Computed values

Compound & Space group & Case & Theory & Remark & Result \\
\hline
tin-doped HfO$_2$ in the polar Pca2_1 phase, Sn on 6.25% of cation sites & - & (111) film, 0% biaxial strain, one Hf$_{30}$Sn$_2$O$_{64}$ SQS & r2SCAN+rVV10 & not checked against measurements & mean static permittivity (at fixed strain) 20.8; static permittivity normal to the film (at fixed strain) 20.6; mean optical permittivity 4.73; static permittivity along the long axis a (at fixed strain) 18.4; static permittivity along b (at fixed strain) 22.4; static permittivity along the polar axis c (at fixed strain) 21.7 \\
clean Ru(0001) & - & full inhibitor layer of trimethylamine (bound by NMe3 → C3H8N* + ½ H2), inhibitor coverage 3.2 nm⁻² (molecules), 1.57 nm² cell & r2SCAN+rVV10 & - & diameter of the widest opening once the most weakly held molecule is removed 3.9 Å; fraction of the surface covered by the molecules' van der Waals spheres 0.82; diameter of the widest opening 2.3 Å; mean height of the molecules' top atoms above the surface 4.0 Å \\
reaction Ta(N(CH3)2)* → Ta(CH3NCH2)* + H* on Al-terminated Al3Ta(110) & - & - & RPBE//rev-vdW-DF2 & the barrier may be too low, as DFT didn't follow the whole path & activation barrier from the adsorbed reactant 0.87 eV \\
low quartz (SiO$_2$) & - & interstitial K atom, total magnetic moment 0 μB for q = +1 and 1 μB for q = 0 & r²SCAN & one charge is never the lowest (negative U); from an extrapolated curve; such values missed their lab check & relaxation energy (charge 0, from the geometry of charge +1) 3.46 eV \\
Sc$_2$Ni$_2$In & P4/mbm & at the r2SCAN equilibrium geometry & r²SCAN & - & ballistic conductance per area (across the (001) plane) 0.522 ×10¹⁵ S/m²; ballistic conductance per area (across the (100) plane) 0.313 ×10¹⁵ S/m²; ballistic conductance per area (across the (110) plane) 0.302 ×10¹⁵ S/m²; ballistic conductance per area (across the (101) plane) 0.525 ×10¹⁵ S/m²; ballistic conductance per area (across the (111) plane) 0.512 ×10¹⁵ S/m² \\
interstitial O in amorphous In-Ga-Zn oxide (In:Ga:Zn = 2:1:2) & - & at a site where it rests at charge 0 as a peroxide ion, with O bonded to Zn at 1.99 Å, Zn at 1.99 Å, and O bonded to Zn at 1.96 Å, In at 2.24 Å & HISS & a learned potential made the glass; not checked against measurements, and a related check on crystals missed; a single hole may be bound too weakly; one site in one model; a lower form of another sort isn't counted & transition level below conduction band (0/-1) 0.16 eV; transition level below conduction band (-1/-2) 1.60 eV; transition level above valence band (0/-1) 3.14 eV; transition level above valence band (-1/-2) 1.71 eV \\
OH-covered a-Ta$_2$O$_5$ with 4.7 OH nm⁻² & - & reaction O-Hf(C5H5)(NMe2)2* + H2O → O-Hf(C5H5)(NMe2)(OH)* + HNMe2 (co-reactant's ligand exchange; following O-H* + HfCp(NMe2)3 → O-Hf(C5H5)(NMe2)2* + HNMe2; the grafted Hf is bonded to one O of the surface), surface cell area 1.27 nm² & transition-state theory on HSE06-D3(BJ)//r2SCAN+rVV10 & r2SCAN+rVV10 missed its lab check on barriers; a higher saddle may lie on the way; a lower path may exist; one patch of a glass that a learned potential made; the barrier may be largely the molecule's release from another site; the products lie above the transition state & log10 of the rate of crossing the barrier in s⁻¹ (from the gas at 1 Torr, per free site, 100 °C) 2.7; log10 of the rate of crossing the barrier in s⁻¹ (from the gas at 1 Torr, per free site, 200 °C) 2.4; log10 of the rate of crossing the barrier in s⁻¹ (from the gas at 1 Torr, per free site, 300 °C) 2.3; log10 of the rate of crossing the barrier in s⁻¹ (from the gas at 1 Torr, per free site, 400 °C) 2.2; log10 of the rate constant of crossing the barrier in s⁻¹ (from the adsorbed state, 100 °C) 5.2; log10 of the rate constant of crossing the barrier in s⁻¹ (from the adsorbed state, 200 °C) 6.7 \\
Si-Si scission by H$_3$PO$_4$(aq) (Si model cluster: Si(SiH$_3$)F$_2$-SiH$_3$) & - & 3 additional explicit water molecules, 1 M etchant, associative mechanism & ωB97M-V/SMD//B3LYP-D4 & this method missed its lab check & Gibbs energy barrier at 25 °C (largest rise from the reactants or any minimum reached first) 96.8 kJ/mol; log10 of the Eyring rate per bond in s⁻¹ (25 °C, 1 mol/L of etchant) -4.2; log10 of the second-order Eyring rate constant per bond in L mol⁻¹ s⁻¹ (25 °C, dilute limit) -4.2 \\
interstitial H$_2$ molecule in a-InGaO with In:Ga = 2:1 & - & E$_F$ = E$_C$, H$_2$ gas reference & HSE06 (relaxed in HSE06) & a learned potential made the glass; not checked against measurements & standard deviation over sites beside voids of the formation energy (charge 0, where H2 stays whole) 0.11 eV \\
a 3-atom Rh cluster on Cu(111) & - & lowest form found, unreacted with the surface & r2SCAN+rVV10 & this method missed its lab check & binding energy per atom against isolated adatoms (positive if bound) 0.80 eV; energy to detach one atom as an isolated adatom 1.29 eV; energy per atom relative to the bulk metal 1.52 eV; binding energy per atom against free atoms (positive if bound) 4.27 eV \\
aqueous-phase scission of the silicon–nitrogen bond in Si(CH$_3$)$_2$(NH$_2$)-NHSiH$_3$ (a molecular model for SiCN) by the F⁻ ion & - & 3 additional explicit water molecules, 1 M etchant, associative mechanism & LC-ωPBE-D3(BJ)/SMD//B3LYP-D4 & this method missed its lab check; ωB97M-V's Si-N barriers are far below those from measured etch rates & Gibbs energy barrier at 25 °C (largest rise from the reactants or any minimum reached first) 102.1 kJ/mol; log10 of the Eyring rate per bond in s⁻¹ (25 °C, 1 mol/L of etchant) -5.1 \\
Al-substituted N site in an a-HfO$_2$ stack with TiN(001) electrodes on both sides and 5.2 more O per square nanometre & - & interface 1, 0.7 Å from the electrode's outermost plane, site bonded to 1 Hf and 5 Ti, 8.6×10¹³ /cm² & HSE & one site in one model; the defect moves or rebonds away from this site; includes another atom's leaving its site; includes a wider rearrangement of the stack; only its sign was checked against measurements & shift of the electron barrier (positive if the effective work function rises) -0.70 eV \\
gas-phase dissociative electron attachment e⁻ + Si(nPr)Cl2 → SiCl2 + nPr⁻ & - & - & CCSD(T)//ωB97X-D3(BJ) & not checked against measurements & thermochemical threshold energy at 0 K 1.93 eV \\
tBuOH adsorbed on fluorinated α-Al2O3(0001), with 15.3 bridging F per nm² & - & non-dissociative adsorption, θ = 0.73 nm⁻² & HSE06-D3//r2SCAN+rVV10 & not checked against measurements & adsorption energy (negative if bound) -0.37 eV \\
w-ZnO:Mg with Mg at 33.3% of cation sites & - & (0001) film, biaxial strain ε = +3%, one Zn$_{32}$Mg$_{16}$O$_{48}$ quasirandom cell, no domain walls & r²SCAN & the same calculation in r2SCAN+rVV10 missed its lab check & piezoelectric constant d33,f of a clamped film (along its normal) 17.38 pm/V \\
iPr-amd adsorbed on Co/Si-terminated CoSi2(110) & - & iPr-amd: N,N'-diisopropylacetamidinate & RPBE//rev-vdW-DF2 & the same calculation in rev-vdW-DF2 missed its lab check & formation energy (against CH4(g), NH3(g) and H2(g)) 8.41 eV \\
an isolated pair of neutral Al and S atoms & - & lowest electronic state found, head-on collision, by centre-of-mass energy & scalar-relativistic LDA & not checked against measurements & distance of closest approach (at 1 eV) 1.521 Å; distance of closest approach (at 3 eV) 1.470 Å; distance of closest approach (at 10 eV) 1.344 Å; distance of closest approach (at 30 eV) 1.143 Å; distance of closest approach (at 100 eV) 0.845 Å; distance of closest approach (at 300 eV) 0.610 Å \\
[VO$_2$(OH)$_2$]⁻(aq) & - & tetrahedral shape, 2S + 1 = 1 & B3LYP-D4/C-PCM with no outer waters & - & shortest bond length from V to oxo 1.628 Å; longest bond length from V to oxo 1.633 Å; bond length from V to hydroxide 1.829 Å \\
tetragonal (P42/nmc) Hf0.5Zr0.5O2 with La on 6.25% of the cation sites and compensating vacancies on 1.56% of the O sites & - & clamped to the polar phase's (111) plane at +3% biaxial strain, in its own lowest orientation, one quasi-random Hf15Zr15La2O63 cell & r2SCAN+rVV10 & this method missed its lab check; the tetragonal cell is distorted, and is tetragonal only on average & energy relative to the polar Pca21 film 5.5 meV per formula unit \\
dissociative (e,2e) ionization of gas-phase FeBr(CO) to CO⁺ and neutral FeBr & - & - & PBE0-D3(BJ)//ωB97X-D3(BJ) & not checked against measurements; a ground state's spin is unsure & thermochemical threshold energy at 0 K 15.71 eV \\
α-AlF$_3$(01$\bar{1}$2) carrying one AlF$_3$ adspecies & - & ligand transfer F* + BCl3 → Cl* + BFCl2, which hands Cl to the added Al atom (originally bonded to 5 F; already with 2 Cl in place of as many F), surface unit cell of 1.92 nm² & HSE06-D3(BJ)//r2SCAN+rVV10 & not checked against measurements; a state may be metastable & reaction energy (from the separated reactants to the separated products, in the surface's lowest form found) -0.22 eV \\
[Ru(HO$_2$)(OH)$_3$(H$_2$O)$_2$](aq) + H$_2$O$_2$(aq) = [Ru(HO$_2$)$_2$(OH)$_2$(H$_2$O)$_2$](aq) + H$_2$O & - & ligand, in any protonation state: peroxide & r2SCAN-D4/SMD//B3LYP-D4 with 12 explicit outer waters & not checked against measurements, and ωB97M-V/SMD's mean absolute error on binding constants is 1.8 log units & log10 of the equilibrium constant at 25 °C 7.9 \\
YAl$_3$N$_4$ & Cm & interstitial F atom, alloy with ordered site occupancies & HSE & a lower state may be missing; a further charge may be stable; this method missed its lab check & lowest stable charge -1 e \\
isolated neutral Be–Ga diatomic system & - & vs. E$_{cm}$, classical scattering on the repulsive part of V(r), lowest state found & scalar-relativistic MP2 & not checked against measurements & momentum-transfer cross section (at 100 eV) 1.87 Å²; momentum-transfer cross section (at 300 eV) 0.981 Å²; momentum-transfer cross section (at 1000 eV) 0.410 Å²; momentum-transfer cross section (at 3000 eV) 0.160 Å² \\